- clean TiN (100) facet, reaction Mo(PhEt)2 → C16H19Mo* + H* (by C-H scission, on the surface's metal atoms; Mo(PhEt)2 = bis(ethylbenzene)molybdenum) at a full inhibitor layer of butanal (bound by butanal → C4H7O* + ½ H2; 5.6 per nm²), less one molecule per cell,, A = 1.78 nm², P = 10 Pa: transition-state theory on r²SCAN+rVV10 (remark: not checked against measurements; from a constrained structure, not a true saddle; with estimated vibrations) log10 of the prefactor of the reaction from the adsorbed state in s⁻¹ (250 °C) 12.8, log10 of the rate constant of the reaction from the adsorbed state in s⁻¹ (250 °C) -9.6